Calculated properties

compound & system & method & remark & result \\
\hline
2L ZrSe$_{2}$ (antiparallel, AbC CbA) & 2 GPa pressure applied perpendicular to the layers, first letter is the lowest site, anion sites in capitals & LDA & not checked against measurements; rough, as the gap is nearly or fully closed & energy (enthalpy) relative to AbC AcB stacking 127.15 meV per unit cell; interlayer spacing between the facing atomic planes 3.199 Å \\
2L PtS$_{2}$ (antiparallel, AbC CbA) & 2 GPa pressure applied perpendicular to the layers, first letter is the lowest site, anion sites in capitals & HSE06-D3(BJ) on r2SCAN+rVV10 geometries & not checked against measurements; sensitive to the layer spacing, which this method didn't relax & energy (enthalpy) relative to AbC AcB stacking 277.03 meV per unit cell \\
antiparallel bilayer of PtSe2 with its upper layer shifted 1/6 of the cell's long diagonal from AbC CbA stacking & under a vertical pressure of 4 GPa, sites lettered from the bottom, anions in capitals, AbC AcB is at 1/3 & r2SCAN+rVV10 & not checked against measurements & energy (enthalpy) relative to AbC AcB stacking 212.11 meV per unit cell; interlayer spacing between the facing atomic planes 3.016 Å; electrostatic potential step (vacuum above minus below) 26.9 mV \\
intermediate structure of antiparallel bilayer HfSe$_{2}$ halfway between its AbC-AcB and AbC-BaC states & 8 GPa pressure applied perpendicular to the layers, first letter is the lowest site, anion sites in capitals & optB86b-vdW & not checked against measurements; sensitive to the choice of valence shells & energy (enthalpy) relative to AbC AcB stacking 60.09 meV per unit cell; interlayer spacing between the facing atomic planes 2.649 Å \\
an antiparallel bilayer of HfS2 in AbC CbA stacking & under a vertical pressure of 1 GPa, sites lettered from the bottom, anions in capitals & r2SCAN+rVV10 & not checked against measurements & energy (enthalpy) relative to AbC AcB stacking 95.36 meV per unit cell; interlayer spacing between the facing atomic planes 3.419 Å \\
antiparallel bilayer of SnS2 with its upper layer shifted 1/6 of the cell's long diagonal from AbC CbA stacking & under a vertical pressure of 1 GPa, sites lettered from the bottom, anions in capitals, AbC AcB is at 1/3 & r2SCAN+rVV10 & not checked against measurements & energy (enthalpy) relative to AbC AcB stacking 77.39 meV per unit cell; interlayer spacing between the facing atomic planes 3.296 Å; electrostatic potential step (vacuum above minus below) 2.4 mV \\
intermediate structure of antiparallel bilayer SnSe$_{2}$ halfway between its AbC-AcB and AbC-BaC states & 2 GPa pressure applied perpendicular to the layers, first letter is the lowest site, anion sites in capitals & r2SCAN+rVV10 & not checked against measurements & energy (enthalpy) relative to AbC AcB stacking 41.09 meV per unit cell; interlayer spacing between the facing atomic planes 2.934 Å \\